Computed values

Compound  Space group  Case  Theory  Remark  Result  experiment
MgBe$_{5}$S$_{2}$Te$_{4}$  P3m1  -  r²SCAN  -  computed band gap 1.2 eV  -
sodium trichlorostannate  Cmc2₁, No. 36  at the lattice parameters of NaSnBr₃  M08-HX  -  computed band gap 5.4 eV  -
SrHfCoAs$_{2}$  I$\bar{4}$m2  -  GGA-PBEsol  -  elastic constant C13 47.58 GPa; elastic constant C33 93.82 GPa; elastic constant C44 25.82 GPa; largest spin moment on one atom 1.040 μB; Poisson's ratio (Hill average) 0.321; longitudinal speed of sound in a polycrystal 3.789 km/s  -
Sn$_{3}$Ge  Fm$\bar{3}$m  -  r²SCAN  doubtful: the k-mesh, or the interpolation on it, may be too coarse  density of states within about 0.2 eV of the Fermi level 0.494 states/eV per atom; mean Fermi velocity 13.18 10⁵ m/s  -
MgCN2  R-3m  +2.25% shear strain between [11-20] and [1-100]  GGA-PBEsol  -  lowest optical phonon at the zone centre (negative if imaginary) 250.2 cm⁻¹; mean electronic relative permittivity 3.420; long-wavelength refractive index (mean over directions) 1.849  -
LaLu$_{3}$S$_{8}$  P1  -  r²SCAN+rVV10  -  electron effective mass 0.45 electron masses  -
BNbO$_{4}$  F$\bar{4}$3m  -1% (001) biaxial strain  r²SCAN  -  density 2.556 g/cm³; mean distance to the nearest neighbour 1.517 Å; shortest distance from O to its first shell of neighbours 1.455 Å; longest distance from O to its first shell of neighbours 1.455 Å; strain normal to the (001) plane 1.401 %  unstrained BNbO4 (zircon type, I41/amd): density 5.27 g/cm³ (X-ray density)
La$_{2}$InSi  Amm2  -  PET-OMAD-S (machine-learned potential)  -  shear modulus (Hill average) 22.34 GPa; Young's modulus (Hill average) 59.67 GPa; Poisson's ratio (Hill average) 0.336; longitudinal speed of sound in a polycrystal 3.820 km/s; transverse speed of sound in a polycrystal 1.900 km/s; elastic Debye temperature 208.5 K  -